{"formula": "HfZrO4 (HZO)", "sg": "Pc", "case": "complex of gallium replacing hafnium and gallium replacing hafnium (Ga_Hf–Ga_Hf), polar orthorhombic polymorph, (001) planes occupied alternately by hafnium and zirconium, defect with net charge -1, electron spin 1/2 and symmetry close to C1", "xc": "DD-PBE0 on HSE06 geometries", "remark": "this charge is never the stable one", "combined contribution of all gallium atoms to the net spin magnetisation [electrons]": -0.01, "combined contribution of all hafnium atoms to the net spin magnetisation [electrons]": 0.00, "combined contribution of all oxygen atoms to the net spin magnetisation [electrons]": 1.02, "combined contribution of all zirconium atoms to the net spin magnetisation [electrons]": -0.01}
{"formula": "β-Ga2O3", "sg": "C2/m", "case": "Li on Ga's site next to Zr on Ga's site, charge +1, spin 1, on the Ga site with 4 O at a mean 1.84 Å and the Ga site with 6 O at a mean 2.00 Å, about C1 symmetry", "xc": "r2SCAN on HSE06 geometries", "combined contribution of all gallium atoms to the net spin magnetisation [electrons]": -0.04, "combined contribution of all lithium atoms to the net spin magnetisation [electrons]": -0.01, "combined contribution of all oxygen atoms to the net spin magnetisation [electrons]": 2.05, "combined contribution of all zirconium atoms to the net spin magnetisation [electrons]": 0.00}
{"formula": "wurtzite GaN", "sg": "P63mc", "case": "interstitial Rh, charge +1, spin 1, about C3v symmetry", "xc": "HSE06", "combined contribution of all gallium atoms to the net spin magnetisation [electrons]": 0.08, "combined contribution of all nitrogen atoms to the net spin magnetisation [electrons]": 0.52, "combined contribution of all rhodium atoms to the net spin magnetisation [electrons]": 1.41}
{"formula": "zinc-blende GaP", "sg": "F-43m", "case": "Si on P's site, charge 0, spin 1/2, about Cs symmetry", "xc": "PBEsol on HSE06 geometries", "remark": "probably depends on the cell's size; sensitive to the k-mesh", "combined contribution of all gallium atoms to the net spin magnetisation [electrons]": 0.20, "combined contribution of all phosphorus atoms to the net spin magnetisation [electrons]": 0.68, "combined contribution of all silicon atoms to the net spin magnetisation [electrons]": 0.13}